At the r2SCAN level, LiInZrSe3 in P21/m shows a CBM effective mass of 0.94 m₀.
At the r2SCAN level, CsCaAs in P4/nmm shows a CBM effective mass of 0.34 m₀.
According to r2SCAN, SrInAlSe4 in P4/nbm has a CBM effective mass of 0.29 m₀.
According to r2SCAN, SrSnSeTe in Pmm2 has a CBM effective mass of 0.36 m₀.